First-principles data

1. substitutional C on the Si site near the interface of SiO2 on the polar faces of 4H-SiC, model 3, 0.8 Å into 4H-SiC from interface 1, the Si face (0001) against SiO2, site bonded to 3 C + 1 O: HISS (remark: one site in one model; a metastable level in HSE06; its rebonding leaves an atom further out short of a bond; the same calculation in HSE06 missed its lab check) thermodynamic charge-state transition energy (+2/+1) measured from the valence band top of 4H-SiC 0.56 eV